{"formula": "phosphorus atom replacing sulfur in a free-standing 2H-WS2 monolayer", "xc": "r²SCAN+rVV10", "remark": "a lower bound, as the guest's own compounds aren't counted; not checked against measurements", "E_form (neutral), W-rich, P from black P [eV]": 0.88, "E_form (neutral), S-rich, P from black P [eV]": 2.15}
{"formula": "W_Mo+V_S defect complex in free-standing 2H-MoS2 single layer", "xc": "rev-vdW-DF2", "remark": "not checked against measurements", "formation energy when neutral (from bcc W, bcc Mo and α-S) [eV]": 3.01}
{"formula": "H-adatom-decorated Nb_W in isolated 1L 2H-WSe2", "xc": "r²SCAN+rVV10", "remark": "the same atoms are lower as another defect; not checked against measurements", "formation energy when neutral (from bcc Nb, H2 gas and bcc W) [eV]": -0.41}
{"formula": "interstitial vanadium inside the layer in free-standing monolayer 2H-MoSe2", "xc": "rev-vdW-DF2", "remark": "not checked against measurements", "neutral defect formation energy referenced to bcc V [eV]": 2.77}
{"formula": "hafnium atom replacing molybdenum in a free-standing 2H-MoTe2 monolayer", "xc": "r²SCAN+rVV10", "remark": "a lower bound, as the guest's own compounds aren't counted; not checked against measurements", "defect formation energy in the neutral charge state, Mo-rich limit, hcp Hf reference [eV]": -0.77, "defect formation energy in the neutral charge state, Te-rich limit, hcp Hf reference [eV]": -1.43}
{"formula": "silicon atom replacing selenium in a free-standing 1T-PtSe2 monolayer", "xc": "rev-vdW-DF2", "remark": "not checked against measurements", "formation energy when neutral (from diamond-structure Si and solid Se) [eV]": 0.82}
{"formula": "Br on S's site in free-standing monolayer 1T-PtS2", "xc": "HSE06 hybrid DFT", "remark": "a hybrid suits the metal reservoir poorly; not checked against measurements", "ΔH_f for q = 0 with solid Br and α-S as reservoirs [eV]": 0.90}
{"formula": "phosphorus atom replacing tellurium in a free-standing 2H-WTe2 monolayer", "xc": "HSE06 hybrid DFT", "remark": "not checked against measurements", "formation energy when neutral (from black P and solid Te) [eV]": 0.56}